Simulation summary

crystal, symmetry, case, theory, first inflection point of the O K-edge with a full core hole [eV], position of the first O K-edge XANES peak (full core hole) [eV], O K-edge XANES first-peak cross section (full core hole) [Mb], O K-edge XANES main peak position with a full core hole [eV]
trigonal Sc2IrO6, No. 150, "element: O, hole: whole", "r2SCAN, with a whole hole", 528.3, 528.7, 0.289, 532.4